Computed values

compound & symmetry & system & method & remark & result & experiment \\
\hline
SnSi$_4$C$_3$Ge$_2$(11$\bar{2}$0) surface & P3m1 & 3.5 Å slab & PBE+D3(BJ) & doubtful: it includes the strain energy of another functional's geometry & E$_{surf}$ 0.74 J m⁻² & - \\
zinc-blende cadmium(II) oxide & - & - & SevenNet-0 (machine-learned potential) & - & K$_0$ 88 GPa & CdO (monteponite, Fm-3m): bulk modulus = 148 GPa (isothermal) \\
NaZnAs & P4/nmm & neutral sodium vacancy, 24-atom cell, chemical potentials of the pure elements & GGA-PBEsol & doubtful & E$_f$ 1.26 eV & - \\
CoNi$_2$Al$_3$ & P$\bar{3}$m1 & neutral nickel-on-aluminum antisite (next to 2 Co and 6 Ni), supercell size: 36 atoms & GGA-PBEsol & - & average outward breathing displacement of the defect's nearest neighbours 0.012 angstrom; maximum change in position of a host atom 0.049 angstrom & - \\